- NH2/Ti5Si3(0001), Si/Ti-terminated surface, slab cell with a surface area of 1.44 nm²: RPBE//rev-vdW-DF2 (remark: not checked against measurements; the surface itself rearranges) mean formation energy per adsorbate (14.6 per nm², against NH3(g) and H2(g)) 0.34 eV
- atomic I overlayer on the Al-Ru co-terminated (110) face of RuAl, slab cell with a surface area of 1.01 nm²: rev-vdW-DF2 (remark: not checked against measurements) mean formation energy per adsorbate (1.0 per nm², against I2(g)) -2.14 eV, mean formation energy per adsorbate (2.0 per nm², against I2(g)) -2.22 eV, mean formation energy per adsorbate (3.0 per nm², against I2(g)) -2.19 eV, mean formation energy per adsorbate (3.9 per nm², against I2(g)) -2.19 eV, mean formation energy per adsorbate (4.9 per nm², against I2(g)) -2.07 eV, mean formation energy per adsorbate (5.9 per nm², against I2(g)) -1.97 eV
- atomic H adsorbed on the Al-terminated (110) surface of D0₂₃ ZrAl3, slab cell with a surface area of 1.47 nm²: r2SCAN+rVV10//rev-vdW-DF2 (remark: not checked against measurements) mean formation energy per adsorbate (0.7 per nm², against H2(g)) -0.32 eV, mean formation energy per adsorbate (4.1 per nm², against H2(g)) -0.31 eV, mean formation energy per adsorbate (6.1 per nm², against H2(g)) -0.28 eV, mean formation energy per adsorbate (8.2 per nm², against H2(g)) -0.25 eV, mean formation energy per adsorbate (12.2 per nm², against H2(g)) -0.15 eV, mean formation energy per adsorbate (20.4 per nm², against H2(g)) -0.10 eV
- adlayer of acac on Pt(111), 1.29 nm² cell, acac: acetylacetonate: rev-vdW-DF2 (remark: not checked against measurements; at best metastable in rev-vdW-DF2) mean formation energy per adsorbate (6.2 per nm², against CH4(g), H2O(g) and H2(g)) 5.97 eV
- an adlayer of dmap on Ni/Si-terminated NiSi(010) (axes b < a < c), 1.16 nm² cell, dmap: 1-dimethylamino-2-propoxide: RPBE//rev-vdW-DF2 (remark: not checked against measurements; a wider cell binds a lone adsorbate more strongly) mean formation energy per adsorbate (0.9 per nm², against CH4(g), H2O(g), NH3(g) and H2(g)) 5.02 eV
- an adlayer of iPr-amd on Al/Cu-terminated η2-CuAl(001) (axes b < c < a), 1.48 nm² cell, iPr-amd: N,N'-diisopropylacetamidinate: rev-vdW-DF2 (remark: not checked against measurements; at best metastable in rev-vdW-DF2; may be far too high, as forms that rebuild the surface were set aside) mean formation energy per adsorbate (2.7 per nm², against CH4(g), NH3(g) and H2(g)) 6.53 eV
- acac/Ni2Al3(10-11) (Al-terminated), 1.21 nm² cell, acac: acetylacetonate: optB88-vdW//rev-vdW-DF2 (remark: not checked against measurements; a forced packing, past saturation) mean formation energy per adsorbate (4.1 per nm², against CH4(g), H2O(g) and H2(g)) 2.86 eV
- adlayer of atomic Al on Al/Cu-terminated θ-CuAl2(101), slab cell with a surface area of 1.41 nm²: RPBE//rev-vdW-DF2 (remark: not checked against measurements; lies above a mixture of thinner and denser layers in rev-vdW-DF2) mean formation energy per adsorbate (6.4 per nm², against Al(s)) 0.02 eV, mean formation energy per adsorbate (8.5 per nm², against Al(s)) 0.00 eV, mean formation energy per adsorbate (10.7 per nm², against Al(s)) -0.02 eV